Simulation summary

| Crystal | System | Functional | Remark | Result |
|---|---|---|---|---|
| Ar–Sc pair (neutral atoms, isolated) | lowest-lying state found, measured from the free-atom dissociation limit | scalar-relativistic r2SCAN | not checked against measurements | interaction energy ΔE_int at 0.5 Å 849.2 eV; interaction energy ΔE_int at 0.6 Å 515.5 eV; interaction energy ΔE_int at 0.7 Å 329.2 eV; interaction energy ΔE_int at 0.8 Å 206.0 eV; interaction energy ΔE_int at 0.9 Å 129.9 eV; interaction energy ΔE_int at 1 Å 86.83 eV |
| F⁻ attack on a Ge(SiH3)F2-SiH3 cluster representing SiGe with Ge–Si bond rupture in aqueous medium | explicit solvation by 3 further H2O, 1 mol dm⁻³ etchant, by an associative mechanism | r2SCAN-D4/SMD//B3LYP-D4 | this method missed its lab check; in ωB97M-V/SMD it lies below a neighboring minimum, so is no barrier from that side | Gibbs free energy of the fourth transition state (H transfer) relative to the separated reactants at 25 °C 110.6 kJ mol⁻¹ |